{"formula": "TiI4 adsorbed on the clean Mo(110) surface", "case": "coverage 0.89 per nm², intact", "xc": "vdW-DF2", "remark": "the same calculation in r2SCAN+rVV10 missed its lab check; partly dissociated, with a bond stretched by over 18%; at best metastable, as a reacted form is lower in r2SCAN+rVV10", "E_ads (negative for stable adsorption) [eV]": -3.60}
{"formula": "the gas-phase dissociative ionization e⁻ + H2SO4 → HOSO3⁺ + H + 2 e⁻", "case": "parent molecule: sulfuric acid", "xc": "PBE0-D3(BJ)//ωB97X-D3(BJ)", "remark": "not checked against measurements", "thermochemical threshold E_th(0 K) [eV]": 16.37}
{"formula": "isolated slab with 5 metal-atom layers built from bulk P42/nmc Hf0.5Zr0.5O2 in the (110) orientation", "case": "indexed on a 3.6 × 3.6 × 5.2 Å cell, Hf and Zr in alternate planes, bare", "xc": "r²SCAN+rVV10", "remark": "not checked against measurements; the film left that phase as it relaxed, and what it became depends on the search", "mean bond length of oxygen with 2 cation neighbours on the face of higher vacuum level E_vac [angstrom]": 2.03, "average Bader charge of 2-fold cation-coordinated oxygen at the higher-vacuum-level surface [e]": -1.27, "mean bond length of oxygen with 3 cation neighbours on the face of higher vacuum level E_vac [angstrom]": 2.06, "average Bader charge of 3-fold cation-coordinated oxygen at the higher-vacuum-level surface [e]": -1.29, "mean bond length of oxygen with 4 cation neighbours on the face of higher vacuum level E_vac [angstrom]": 2.24, "average Bader charge of 4-fold cation-coordinated oxygen at the higher-vacuum-level surface [e]": -1.37}
{"formula": "Al8Mo3", "sg": "C2/m", "case": "Al-Mo divacancy, cell with β = 101°", "xc": "PBEsol + transition-state theory with r²SCAN vibrations", "remark": "the same calculation in r2SCAN missed its lab check on diffusion in compounds; a lower path may exist", "log10 of the defect diffusion coefficient along the c axis in cm²/s at 300 °C": -32.6}
{"formula": "elementary step TiF4* + H* → TiF3* + HF* on N/Ti-terminated TiN(100)", "xc": "harmonic transition-state theory on optB88-vdW//rev-vdW-DF2", "remark": "the same calculation in rev-vdW-DF2 missed its lab check on barriers; freeing the products takes more than this barrier; a reactant or product has no intact minimum", "log10 of the site-normalized forward rate constant in s⁻¹ at unit coverages, 200 °C": -11.6, "log10 of the site-normalized forward rate constant in s⁻¹ at unit coverages, 300 °C": -7.2, "log10 of the site-normalized forward rate constant in s⁻¹ at unit coverages, 400 °C": -4.1}
{"formula": "transformation of Si(NH2)2(NHSiH3)2 plus H3PO4 into SiH3(NH2) plus Si(NH2)2(NHSiH3)(OP(O)(OH)2) under aqueous conditions", "case": "undissociated molecules at 1 mol/L in pure water, no explicit solvent", "xc": "ωB97M-V/C-PCM//B3LYP-D4", "remark": "checked against only a few measurements", "Δ_rG(25 °C) [kJ/mol]": -59.1}
{"formula": "fluorinated monoclinic HfO2(-111) surface with 18.3 F atoms per nm²", "case": "one impact of a neutral 5 eV F atom, incident along the normal, on a line that passes 1.14 Å from F 1.0 Å above the top and 1.30 Å from Hf 0.5 Å below the top, slab at 0 K, at the moment of the greatest force on the projectile", "xc": "r²SCAN molecular dynamics", "remark": "the total energy wasn't well conserved; one trajectory, not a mean", "projectile kinetic energy [eV]": 3.28}
{"formula": "reaction Ru(EtCp)(dmpd)(g) + 4 H2(g) → Ru(s) + 7 C2H4(g)", "case": "dmpd: 2,4-dimethylpentadienyl", "xc": "optB88-vdW//rev-vdW-DF2", "remark": "this method missed its lab check, putting depositions too far uphill", "ΔE_rxn (electronic) [eV]": 2.12, "Δ_rG at 200 °C, p_i = 1 bar for every gas [eV]": 0.05, "Δ_rG at 300 °C, p_i = 1 bar for every gas [eV]": -0.45, "Δ_rG at 400 °C, p_i = 1 bar for every gas [eV]": -0.92}